Simulation summary

Compound; Symmetry; System; Method; Remark; γ_surf [J/m2]; experiment
orthorhombic AgCu2Al; Pmmn, No. 59; (100)-oriented surface, 12.9 Å film; GAM; doubtful: it includes the strain energy of another functional's geometry; 1.26; -
monoclinic Sr3Si2As4; C2/c, No. 15; (001)-oriented surface, 6.2 Å film; DFT-LDA; doubtful: it includes the strain energy of another functional's geometry; 0.57; -
LaAuGaAl2; Imm2; (100) surface, 4.3 Å film; DFT (r2SCAN); -; 1.22; -
orthorhombic Mn5Fe2Ni3; Cmmm, No. 65; (110)-oriented surface, 9.3 Å film; hybrid DFT (HSE06); doubtful: it includes the strain energy of another functional's geometry; 2.10; -
Ti2Ag; I4/mmm; (101) surface, 11.3 Å film; HISS; doubtful: it includes the strain energy of another functional's geometry; 2.14; -
rhombohedral BaNiGe2; R-3m, No. 166; (11-20)-oriented surface, 8.1 Å film; PET-OMat-S (machine-learned potential); -; 0.60; -
tetragonal CsBr2; I4/mmm, No. 139; (110)-oriented surface, 13.8 Å film; PET-MAD-S 1.6 (machine-learned potential); -; 0.09; -
ScPd6Sn2; P-62m; (10-10) surface, 12.9 Å film; SevenNet-0 (machine-learned potential); -; 1.00; -
rhombohedral Fe2Ir3; R-3m, No. 166; (10-11)-oriented surface, 4.6 Å film; DFT (PBEsol); -; 3.04; -
orthorhombic MgSc3In; Cmcm, No. 63; (001)-oriented surface, 9.3 Å film; vdW-DF3-opt1; doubtful: it includes the strain energy of another functional's geometry; 1.25; -
V3PdCu; I4mm; (110) surface, 6.4 Å film; DFT (r2SCAN); -; 2.32; -
InAlSe2; P-1; (100) surface, 14.8 Å film; DFT (r2SCAN); doubtful: it includes the strain energy of another functional's geometry; 0.47; -
aragonite CaCO3; Pnma; (001) surface, 7.9 Å film; PET-OMat-S (machine-learned potential); -; 0.58; CaCO3 (R-3c): surface energy 0.23 J/m² (single crystal, solid-vapour)
orthorhombic Cu2CdSiS2Se2; Fmm2, No. 42; (110)-oriented surface, 13.9 Å film; MACE-MPA-0 (machine-learned potential); -; 0.49; -
rhombohedral HfPd3; R-3m, No. 166; (0001)-oriented surface, 4.6 Å film; DFT-LDA; doubtful: it includes the strain energy of another functional's geometry; 2.00; -
monoclinic Co3Ni8; C2/m, No. 12; (100)-oriented surface, 11.3 Å film; DFT (PBEsol); -; 2.85; -
rhombohedral Mg4Pt3; R-3m, No. 166; (0001)-oriented surface, 21.2 Å film; GAM; -; 0.70; -
trigonal IrRhCoCu; P3m1, No. 156; (11-20)-oriented surface, 7.9 Å film; DFT (PBEsol); -; 2.74; -
orthorhombic CuTiGe; Pnma, No. 62; (010)-oriented surface, 7.6 Å film; DFT (PBEsol); -; 2.00; -
rhombohedral ordered In0.5Ga0.5O; R-3m, No. 166; (11-20)-oriented surface, 6.0 Å film; DFT (r2SCAN); -; 1.25; -
Ag2Cu7; R-3; (11-20) surface, 6.8 Å film; DFT (r2SCAN); -; 1.42; -
monoclinic Al2Si2O7; P21/c, No. 14; (010)-oriented surface, 9.3 Å film; PBEsol+D3(BJ); doubtful: it includes the strain energy of another functional's geometry; 1.32; -
tetragonal MgAuZn2; I4/mmm, No. 139; (100)-oriented surface, 8.1 Å film; vdW-DF2; doubtful: it includes the strain energy of another functional's geometry; 0.85; -
trigonal Si4CGe3; P3m1, No. 156; (11-20)-oriented surface, 9.2 Å film; r2SCAN+rVV10; doubtful: it includes the strain energy of another functional's geometry; 0.71; -
rhombohedral MgSc4AgZn2; R-3m, No. 166; (11-20)-oriented surface, 4.8 Å film; DFT (PBEsol); -; 1.32; -
NbW3Mo2; Imma; (110) surface, 8.1 Å film; PET-OMat-S (machine-learned potential); -; 3.31; -
CsCl-type thorium monoantimonide; -; (110)-oriented surface, 13.5 Å film; PET-MAD-S 1.6 (machine-learned potential); -; 0.76; -
orthorhombic KH2MnPO5; Pmn21, No. 31; (100)-oriented surface, 8.5 Å film; r2SCAN+SOC; not the ground state; 0.57; -
orthorhombic Ni3Al2; Fdd2, No. 43; (100)-oriented surface, 8.4 Å film; SOGGA; doubtful: it includes the strain energy of another functional's geometry; 2.29; -
cubic TaCo2In; Fm-3m, No. 225; (110)-oriented surface, 4.3 Å film; DFT (PBEsol); -; 1.86; -
trigonal RuRhCoAl3; P3m1, No. 156; (11-20)-oriented surface, 8.3 Å film; hybrid DFT (HSE06); doubtful: it includes the strain energy of another functional's geometry; 2.56; -
NbMoCr2C2; P4mm; (110) surface, 6.5 Å film; TM; doubtful: it includes the strain energy of another functional's geometry; 2.22; -